Calculated properties

compound; space group; system; method; remark; result
tetragonal ThMn2Si2; I4/mmm; -; PBE; -; magnetic moment 0.00 μ_B/atom
triclinic OsSi4P4(001) surface; P1; -; HSE06, with the vacuum from r²SCAN+rVV10; -; "HSE06 depth of the valence band maximum below the vacuum level 5.86 eV; electron affinity χ calculated with HSE06 3.76 eV"
pre-perovskite PTO; I4/m; -; r²SCAN with spin-orbit coupling; -; "r2SCAN spin splitting at the valence band maximum 0.000 meV; r2SCAN-calculated Rashba SOC parameter α of the VB edge 0.00 eV Å; spin splitting at the bottom of the conduction band with the r2SCAN meta-GGA 0.000 meV; r2SCAN Rashba coefficient αR at the CBM 0.00 eV Å; ΔE_valley (VBM, r2SCAN) 0.000 meV"
cadmium ejected from its lattice site in GaSb under an applied strain of −2%; -; -; PBEsol Born-Oppenheimer dynamics with relativistic knock-on kinematics; -; minimum electron kinetic energy for displacement (E_min) 228 keV
tetragonal CaBe2As2; I4/mmm; -; r²SCAN+rVV10; -; magnetic moment 0.00 μ_B/atom
tetragonal Ti2Pd2In; P4/mbm; -; r²SCAN; -; formation energy -0.54 eV/atom
SiO2: α-quartz with 2 H added, structure 4410c3; -; -; our DFT code (PBEsol); -; E − E_start -1.53 eV
monoclinic PbInF7; P21; -; G0W0 with the Bethe-Salpeter equation (from r²SCAN); -; "calculated Eg^opt (G0W0+BSE) 4.63 eV; lowest G₀W₀-BSE excitation energy at Q = 0 4.64 eV; calculated exciton binding energy included in the optical gap 0.97 eV"
tetragonal Zn3In2S4; P-4m2; -; HSE06; -; calculated smallest valence-to-conduction band separation at the same k-point 1.60 eV
tetragonal GaThTe(001) surface; P4/nmm; -; r²SCAN+rVV10; -; work function φ 4.63 eV
NiGe2Te2Se2; R-3m; (0001) surface; r²SCAN; -; E_surf 0.04 J/m2
cubic LiPt3; Pm-3m; -; PBE; -; formation energy -0.42 eV/atom
trigonal NaGeSbTe3; P3m1; -; r²SCAN+rVV10; -; formation energy -0.36 eV/atom
orthorhombic CsLiO2; Cmme; -; r²SCAN+rVV10; -; magnetic moment 0.00 μ_B/atom
sample of GaSb with 10^19.65 Zn and 10^17.55 Te dopant atoms per cubic centimeter that was grown at 600 °C (anion share 1, hydrogen pressure 10^−1 bar) before annealing at 400 °C; -; -; VASP (PBEsol with hybrid band edges); in holes, at the solubility limit; log₁₀(doping limit/cm⁻³) 20.41
rhombohedral CaHfN2; R-3m; -; r²SCAN; -; formation energy -1.82 eV/atom
tetragonal Mg2Rh2PdSn4; I-4m2; -; r²SCAN; -; volume 20.7 Å³ per atom
rhombohedral DyPaO4; R-3m; ion: Cu, by: interstitial; the learned potential PET-OMat (on structures that it relaxed and DFT didn't); -; "MLIP-predicted Em(Cu_i) 1.34 eV; 3D migration barrier of interstitial Cu (machine-learning potential) 3.93 eV"
MgCd3S3Te grown cation-first on InAs that is strained by −2.5%; -; -; HSE06 with PBE spin-orbit shift and PBE potential alignment; positive if it keeps its carrier in the second material; "VBM offset 1.55 eV; CB offset 0.0347 eV"
Si: the Si(001) surface with 2 B and 4 H added, structure 40bba9; -; -; our DFT code (PBEsol); -; E − E_start -0.39 eV
tetragonal Th2InGe2(001) surface; P4/mbm; -; RPBE; -; RPBE energy of CH4 fragments coadsorbed on neighboring sites -0.59 eV
hexagonal lithium borocarbide (LiBC); P63/mmc; -; r²SCAN+rVV10; -; "density 2.18 g/cm^3; energy relative to competing phases -88 meV atom⁻¹; cohesive energy 5.66 eV/atom"
rhombohedral Ba3SnH5; R-3m; -; r²SCAN; -; magnetic moment 0.00 μ_B/atom
+1%-strained H–Si–CH2–Si(O)–CH3 dimer; -; -; r²SCAN ΔSCF with a full core hole; -; "O 1s BE shift -1.11 eV; Si(2p) core-electron binding energy shift at the left atom 0.53 eV; Si 2p XPS shift of the right-hand atom 1.16 eV"